Computed values

compound, symmetry, case, method, remark, result
chalcopyrite CdSiAs2, I-42d, +1.5% shear strain between [110] and [001], HSE06, -, mean distance to the nearest neighbour 2.434 Å; shortest distance from Cd to its first shell of neighbours 2.648 Å; longest distance from Cd to its first shell of neighbours 2.654 Å
orthorhombic Mg2TeO5, "Cmcm, no. 63", -, rMS-RPBEl, -, energy of formation -1.8 eV per atom
fluorite-type AuIn2, -, "uniaxially strained by +1.5% along [110], zero transverse strain", CHGNet 0.3.0 (machine-learned potential), without LO-TO splitting, top optical phonon 62 cm⁻¹
Ti2NbSi2, P4/mbm, -, LDA, -, density of states within about 0.2 eV of the Fermi level 0.455 states/eV per atom